DFT results

Formula; Symmetry; System; Method; Remark; Result
first transition state in the aqueous cleavage of the Si-Si bond of Si(SiH3)3-SiH3 (a cluster model of silicon) by HF; -; "3 further explicit waters, etchant at 1 mol/L, associative path; at this point: Si-F forms"; ωB97M-V/SMD//B3LYP-D4; -; "Si-Si Wiberg bond order (bond to the leaving group) 0.97; intrinsic atomic orbital charge on the central Si 0.03 e; intrinsic atomic orbital charge on the leaving Si 0.42 e; Si-F Wiberg bond order (forming bond) 0.13"
amorphous InGaZnO_x (In/Ga/Zn molar ratio 1/3/6); -; "Ga atom (bonded to 4 O; 3.74 Å from the defect) at an O vacancy (charge +2; the missing O was bonded to 1 Ga and 2 Zn; nearest metals Ga at 1.8 Å, Zn at 2.6 Å, Zn at 3.0 Å, Zn at 3.3 Å and Zn at 3.5 Å)"; HSE06 on r2SCAN geometries; "such values missed their lab check; a learned potential made the glass; includes a lasting rearrangement of the glass; the sign means little, as η is near 1"; quadrupole coupling C_Q of ⁷¹Ga 14.5 MHz
low-density a-InGaZnO4 (ρ = 5.53 g/cm³); -; "O atom (bonded to 3 Ga; 2.17 Å from the defect) at an O vacancy (charge +2; the missing O was bonded to 1 In, 1 Ga and 1 Zn; nearest metals Ga at 2.0 Å, Zn at 2.1 Å, In at 2.3 Å, Ga at 2.6 Å and Ga at 3.3 Å)"; r2SCAN meta-GGA; "such values missed their lab check; a learned potential made the glass; includes a lasting rearrangement of the glass"; "quadrupole coupling C_Q of ¹⁷O 6.05 MHz; field-gradient asymmetry η 0.10"
the reaction CH3CCHCCH3* → CH3CCH* + CH3C* on Al/Ni-terminated NiAl(110); -; -; harmonic transition-state theory on r2SCAN+rVV10//rev-vdW-DF2; the same calculation in rev-vdW-DF2 missed its lab check on barriers; "log10 of the forward rate constant in s⁻¹ (200 °C) 4.9; log10 of the forward rate constant in s⁻¹ (300 °C) 6.3; log10 of the forward rate constant in s⁻¹ (400 °C) 7.3; log10 of the backward rate constant in s⁻¹ (300 °C, per site at unit coverages) 2.8"
bare θ-TaN(0001), ending in Ta; -; -; PBEsol on r2SCAN+rVV10 geometries; -; work function 5.16 eV
magnesium monoxide (MgO); Fm-3m; lanthanum substitutional on magnesium, charge state +1, free-carrier scattering neglected, defect concentration 1 × 10²⁰ cm⁻³; HSE06 (partly with r2SCAN force constants) + T-matrix and Boltzmann transport; "the same calculation in r2SCAN missed its lab check on dopants that give free carriers; the defect's scattering is probably a little low"; "reduction of the lattice thermal conductivity at 300 K 37 %; added thermal resistivity at 300 K 11 m K/kW"
CH2CHOH_ads on molybdenum (110); -; -; rev-vdW-DF2; -; "shortest bond from adsorbate C to surface Mo 2.17 Å; shortest bond from adsorbate H to surface Mo 2.06 Å; shortest bond from adsorbate O to surface Mo 2.28 Å; longest C-H bond length within the adsorbate 1.15 Å; C-C bond length within the adsorbate 1.50 Å; C-O bond length within the adsorbate 1.47 Å"
O at an interstitial site in amorphous In-Zn oxide (In:Zn = 1:5 at. ratio); -; site mean; HSE06 hybrid DFT; "a learned potential made the glass; not checked against measurements, and a related check on crystals missed"; transition level above valence band (0/-2) 1.31 eV
amorphous GaZnO_x (Ga/Zn = 1/2); -; "O atom (bonded to 1 Ga and 3 Zn; 2.92 Å from the defect) at interstitial H (charge -1; as a hydroxyl; nearest metals Zn at 2.3 Å, Zn at 2.4 Å, Ga at 2.6 Å, Ga at 2.6 Å and Ga at 2.9 Å)"; HSE06 on r2SCAN geometries; "such values missed their lab check; a learned potential made the glass; metals trap two of the electrons, and in HSE06 such forms are almost never as stable as charge +1"; quadrupole coupling C_Q of ¹⁷O -2.96 MHz
hafnium(IV) oxide (HfO2); Pca2_1; oxygen self-interstitial paired with the hydrogen interstitial, charge 0, spin 1/2, about C1 symmetry, nucleus: O with 1 H at 0.99 Å and 3 Hf at 2.14 to 2.40 Å, part of the defect, 2.29 Å from the atom with the most spin; HSE06 hybrid DFT; "this charge is never the stable one; the electron may be partly the host's own"; "isotropic ¹⁷O hyperfine coupling a -10.2 MHz; axial ¹⁷O hyperfine coupling b (A∥ = a + 2b) -2.92 MHz; quadrupole coupling eQVzz/h of ¹⁷O -4.56 MHz; field-gradient asymmetry η 0.28; net spin on the atom (in its Voronoi cell) 0.014 electrons; net s spin on the atom (in its PAW sphere) 0.001 electrons"
dissociation of adsorbed CCN into adsorbed C2 and N on Ru(0001); -; -; optB88-vdW//rev-vdW-DF2; not checked against measurements; reaction energy (each species adsorbed separately) -0.75 eV
Si dangling bond (Ge, O, Si back bonds) near the interface in HfO2/SiO2/Si0.75Ge0.25(001) strained to match Si; -; 0.6 Å into the Si0.75Ge0.25 from interface 1, the upper (001) face of Si0.75Ge0.25 against SiO2, total charge 0, reaction: Si-F + H2O → Si-OH + HF; r2SCAN meta-GGA; "one path at one site in one model; more than one step, with one saddle converged; not checked against measurements"; energy of the transition state relative to the neutral passivated site alone and H2O in the gas 1.56 eV
Cu2O(100) surface bearing 5.6 bridging OH groups per nm², representing the native oxide of copper; -; reaction O-H* + MoF6 → O-MoF5* + HF, surface cell area 1.43 nm², p = 10 Pa; transition-state theory on HSE06-D3(BJ)//r2SCAN+rVV10; "r2SCAN+rVV10 missed its lab check on sticking probabilities; a spin crossing wasn't calculated; its electronic state is in doubt"; log10 of the reverse rate constant in s⁻¹ (250 °C) 0.6
α-cristobalite SiO2(101) with 4.9 single silanols per nm²; -; reaction O-H* + InMe3 → O-InMe2* + CH4 (first ligand exchange), 1.63 nm² cell; transition-state theory on r2SCAN+rVV10; this method missed its lab check on barriers; "log10 of the rate constant of crossing the barrier in s⁻¹ (from the adsorbed state, 300 °C) 8.0; log10 of the rate constant of crossing the barrier in s⁻¹ (from the adsorbed state, 400 °C) 8.6"
reaction Ni(tmeda)Cl2* → NiCl2* + tmeda* on Si-terminated NiSi2(111); -; tmeda: tetramethylethylenediamine; harmonic transition-state theory on RPBE//rev-vdW-DF2; "may be bound too weakly, as this method favours another spin; the path may rise further; a lower path, on which other bonds change too, may exist; it probably has a faster way to split; only an estimate, as no saddle converged"; "log10 of the forward rate constant in s⁻¹ (200 °C) 5.7; log10 of the forward rate constant in s⁻¹ (300 °C) 6.8; log10 of the forward rate constant in s⁻¹ (400 °C) 7.6; log10 of the backward rate constant in s⁻¹ (300 °C, per site at unit coverages) 2.5; log10 of the reaction probability per collision from the gas (300 °C) -8.6"
reaction Ti(N(CH3)2)Cl2* → Ti(N(CH3)2)Cl* + Cl* on Al-terminated γ-TiAl(110); -; -; r2SCAN+rVV10//rev-vdW-DF2; "this method puts whole depositions too far uphill; the energy of spin polarization is rev-vdW-DF2's; the slab's lower magnetic state isn't used"; reaction energy (each species adsorbed separately) 0.53 eV
CoCp2 adsorbed on a free monolayer of MoS2; -; molecular adsorption, coverage 0.72 nm⁻²; r2SCAN+rVV10; "not checked against measurements; the gap nearly closes, so it's sensitive to the cell and method"; adsorption energy (negative if bound) -0.71 eV
an isolated pair of neutral Ga and Rb atoms; -; lowest electronic state found; scalar-relativistic r2SCAN; -; "highest occupied orbital energy (0.25 Å apart) -3.77 eV; highest occupied orbital energy (0.3 Å apart) -3.44 eV; highest occupied orbital energy (0.35 Å apart) -4.23 eV; highest occupied orbital energy (0.4 Å apart) -6.09 eV; highest occupied orbital energy (0.45 Å apart) -3.97 eV; highest occupied orbital energy (0.5 Å apart) -3.09 eV"
hydroxyl-covered β-Ga2O3(010) surface bearing 5.8 terminal and 5.8 bridging OH groups nm⁻²; -; "reaction (O)2GaMe* + H2O → (O)2Ga(OH)* + CH4 (co-reactant's ligand exchange; following O-H* + GaMe3 → O-GaMe2* + CH4 and then O-H* + O-GaMe2* → (O)2GaMe* + CH4; the grafted Ga is bonded to two O and two OH of the surface), 1.37 nm² simulation cell"; ωB97M-V//r2SCAN+rVV10; "r2SCAN+rVV10 missed its lab check on barriers; a higher saddle may lie on the way; a lower path may exist; the barrier may be largely the molecule's release from another site"; "activation barrier (from the adsorbed state) 1.62 eV; transition-state energy (relative to the separated reactants) 0.49 eV; reverse barrier (from the adsorbed products) 1.19 eV"
binding of C2H3O2⁻ to [Al(C2H3O2)2(H2O)4]⁺ in water to form [Al(C2H3O2)3(H2O)3] and H2O; -; ligand, in any protonation state: acetate; r2SCAN-D4/SMD//B3LYP-D4 with no outer waters; "the same calculation in ωB97M-V/SMD missed its lab check; the method's mean absolute error on like measurements is 8.8 log units"; log10 of the binding constant at 25 °C 10.4
gas-phase electron-impact dissociative ionization e + GaHI → GaI⁺ + H + 2e; -; -; B2GP-PLYP-D3(BJ)//ωB97X-D3(BJ); not checked against measurements; thermochemical threshold energy at 0 K 10.00 eV
gas-phase bond fission of BH2(CF3) yielding BH(CF3) + H; -; -; B2GP-PLYP-D3(BJ)//ωB97X-D3(BJ); not checked against measurements; bond dissociation energy at 0 K 4.49 eV
carbon (C); Fd-3m; sheared along [110] on (001), cell otherwise free to relax; r2SCAN meta-GGA; -; "distance between the C-C neighbours that the load stretches most (at 0% shear strain) 1.541 Å; distance between the C-C neighbours that the load stretches most (at 1.4% shear strain) 1.551 Å; distance between the C-C neighbours that the load stretches most (at 3.5% shear strain) 1.566 Å; distance between the C-C neighbours that the load stretches most (at 7% shear strain) 1.594 Å; distance between the C-C neighbours that the load stretches most (at 10.5% shear strain) 1.627 Å; distance between the C-C neighbours that the load stretches most (at 14% shear strain) 1.664 Å"
CHCHCHCH on tetragonal MoSi2(112) with Si termination; -; -; r2SCAN+rVV10//rev-vdW-DF2; the same calculation in rev-vdW-DF2 missed its lab check; formation energy (against CH4(g) and H2(g)) 4.60 eV
hafnium zirconate (HfZrO4); Pc; hydrogen interstitial, polar orthorhombic phase, alternating Hf/Zr (001) layers, charge state -1; r2SCAN meta-GGA; such values missed their lab check; "initial-state O 1s binding-energy shift from the perfect crystal (one atom 2.6 Å from the defect's centre) -0.11 eV; initial-state O 1s binding-energy shift from the perfect crystal (one atom 2.9 Å from the defect's centre) 0.00 eV; initial-state O 1s binding-energy shift from the perfect crystal (one atom 3.6 Å from the defect's centre) -0.13 eV; initial-state O 1s binding-energy shift from the perfect crystal (one atom 3.7 Å from the defect's centre) -0.25 eV; initial-state O 1s binding-energy shift from the perfect crystal (one atom 3.8 Å from the defect's centre) -0.22 eV; initial-state O 1s binding-energy shift from the perfect crystal (one atom 4.0 Å from the defect's centre) -0.25 eV"
amorphous InGaZnO_x (In/Ga/Zn molar ratio 3/1/2); -; In atom (bonded to 6 O at 2.05 to 2.39 Å), undefected host, quenched structure no. 3; r2SCAN with semicore states; "such values missed their lab check, which had only other elements; a learned potential made the glass"; quadrupole coupling C_Q of ¹¹⁵In -298 MHz
reactant complex of the gas-phase reaction Si(CH3)3(NHSi(CH3)3) + Si(OH)(CH3)(OSiH3)2 → Si(CH3)(OSiH3)2(OSi(CH3)3) + Si(CH3)3(NH2); -; "singlet; second reactant: a molecular model of a silanol beside a methyl; surface modeled: a low-k organosilicate"; ωB97X-D3(BJ); -; "H-N distance (bond that the reaction forms) 1.87 Å; H-N Mayer bond order (bond that the reaction forms) 0.09"
germanium (100) surface, 2×1 dimer reconstruction, with one hydrogen atom on each dimer atom; -; methylsilane adsorbed, 1.28 nm² periodic slab model; ωB97M-V//r2SCAN+rVV10; not checked against measurements; molecular adsorption energy (negative if bound) -0.34 eV
aqueous cleavage of the Si-O bond of Si(CH3)2-O in the ring Si(CH3)2O(SiH2O)2 (a cluster model of a low-k organosilicate) by OH⁻; -; with 3 extra explicit water molecules and 1 M etchant, via an associative route; PBE0-D3(BJ)/SMD//B3LYP-D4; "this method missed its lab check; the change with temperature is unreliable"; log10 of the Eyring rate per bond in s⁻¹ (80 °C, 1 mol/L of etchant) 1.7
bare Si(001) slab with the (2×1) reconstruction; -; "band of the bend of SiH bonded to C and two Si (mixed with the skeletal bend at C bonded to four Si; C-Si stretch of SiH2 bonded to C and Si; the highest in wavenumber of 3 such; one mode per cell) at the reacting site after the step Si2H6(g) → Si2H5* + H* (at the two atoms of one dimer (bare Si and bare C)), slab model with a cell area of 2.4 nm²"; DFT (PBEsol); the product may have lower forms; harmonic wavenumber 786 cm-1
4H-carborundum; -; tungsten substitutional on silicon, at the k site of Si, total magnetic moment 0 μ_B for q = +2 and 1 μ_B for q = +1; DD-r2SCAN; such barriers missed their lab check, and real ones can be far lower; "classical capture barrier from the configuration-coordinate curves (hole capture at charge +1) 0.46 eV; Marcus capture barrier (hole capture at charge +1) 0.46 eV"
bare W(110); -; "bis(diethylamino)silane adsorbed on a full inhibitor layer of butanethiol (bound by BuSH → C4H9* + S* + ½ H2; 2.7 per nm²), 1.48 nm² cell, gas at 10 Pa"; transition-state theory on rev-vdW-DF2//r2SCAN+rVV10; "not checked against measurements; with estimated vibrations"; log10 of the equilibrium fractional coverage by the intact molecule, ignoring reactions (250 °C) -7.7